solid In(CH2tBu)2(acac) (CH2tBu has SMILES CC(C)(C)[CH2-]), 2 formula units per primitive cell of the P1̄ molecular crystal by r2SCAN+rVV10//rev-vdW-DF2 (remark: the same calculation in rev-vdW-DF2 missed its lab check on differences between like compounds; melting and decomposition are ignored) -> log10 of the vapor pressure in Pa at 25 °C -3.5, log10 of the vapor pressure in Pa at 50 °C -1.8, log10 of the vapor pressure in Pa at 100 °C 0.9, log10 of the vapor pressure in Pa at 150 °C 2.9, solid–vapour equilibrium temperature at 1 Torr 402 K
solid Y(C5HMe4)3 (C5HMe4 has SMILES Cc1c(C)c(C)[cH-]c1C), 2 formula units per primitive cell of the R3̄ molecular crystal by PBE0-D4//rev-vdW-DF2 (remark: the same calculation in rev-vdW-DF2 missed its lab check on differences between like compounds; melting and decomposition are ignored; this method overstates metal-organics' vapor pressures, on average over tenfold) -> log10 of the vapor pressure in Pa at 25 °C -3.4, log10 of the vapor pressure in Pa at 200 °C 4.2, log10 of the vapor pressure in Pa at 250 °C 5.4, log10 of the vapor pressure in Pa at 300 °C 6.4, solid–vapour equilibrium temperature at 1 Torr 408 K